A Ga atom (bonded to 4 O; 3.86 Å from the defect) at an O vacancy (charge +2; the missing O was bonded to 1 In, 1 Ga and 1 Zn; nearest metals Ga at 1.8 Å, Zn at 1.8 Å, In at 2.2 Å, Zn at 2.8 Å and Zn at 3.3 Å) in a-InGaZnO₄ at a low density of 5.53 g/cm³ was studied in r²SCAN (remark: such values missed their lab check; a learned potential made the glass), where its nuclear quadrupole coupling constant C_Q of ⁷¹Ga equals 20.2 MHz and its electric field gradient asymmetry parameter equals 0.77.